Computed values

wurtzite BeTe, carriers: holes by PBEsol, with HSE06's band energies -> μh (best axis, full matrix elements) 1000 cm²/(V s), basal-plane hole mobility (tetragonal, trigonal or hexagonal crystal) 1000 cm²/(V s), hole mobility parallel to the c axis of a uniaxial crystal 390 cm²/(V s), weighted hole mobility μ(m*_DOS/me)^(3/2) 180 cm²/(V s), hole momentum relaxation time 180 fs, magnitude of the Seebeck coefficient at a hole concentration of 10¹⁸ cm⁻³ in that model 320 μV K⁻¹
ordered Ge0.125Si0.875C (Pmm2), carriers: both by PBEsol, with HSE06's band energies -> μh (best axis, full matrix elements) 790 cm²/(V s), weighted hole mobility μ(m*_DOS/me)^(3/2) 460 cm²/(V s), hole momentum relaxation time 110 fs, magnitude of the Seebeck coefficient at a hole concentration of 10¹⁸ cm⁻³ in that model 430 μV K⁻¹, ρ_acoustic/ρ_total for holes, to the nearest 5% 10 %, hole density-of-states effective mass (HSE06 bands) 1.19 m_e
zincblende GaP, carriers: holes by PBEsol, with HSE06's band energies -> μh (best axis, full matrix elements) 260 cm²/(V s), weighted hole mobility μ(m*_DOS/me)^(3/2) 210 cm²/(V s), hole momentum relaxation time 72 fs, magnitude of the Seebeck coefficient at a hole concentration of 10¹⁸ cm⁻³ in that model 430 μV K⁻¹, ρ_acoustic/ρ_total for holes, to the nearest 5% 30 %, hole density-of-states effective mass (HSE06 bands) 0.87 m_e
ZnBe3Se4 (I-42m), carriers: holes by PBEsol, with HSE06's band energies -> μh (best axis, full matrix elements) 150 cm²/(V s), basal-plane hole mobility (tetragonal, trigonal or hexagonal crystal) 150 cm²/(V s), hole mobility parallel to the c axis of a uniaxial crystal 130 cm²/(V s), weighted hole mobility μ(m*_DOS/me)^(3/2) 61 cm²/(V s), hole momentum relaxation time 52 fs, magnitude of the Seebeck coefficient at a hole concentration of 10¹⁸ cm⁻³ in that model 400 μV K⁻¹
ordered BeTe0.5Se0.5 (I-42d), carriers: holes by PBEsol, with HSE06's band energies -> μh (best axis, full matrix elements) 460 cm²/(V s), basal-plane hole mobility (tetragonal, trigonal or hexagonal crystal) 430 cm²/(V s), hole mobility parallel to the c axis of a uniaxial crystal 460 cm²/(V s), weighted hole mobility μ(m*_DOS/me)^(3/2) 170 cm²/(V s), hole momentum relaxation time 130 fs, magnitude of the Seebeck coefficient at a hole concentration of 10¹⁸ cm⁻³ in that model 380 μV K⁻¹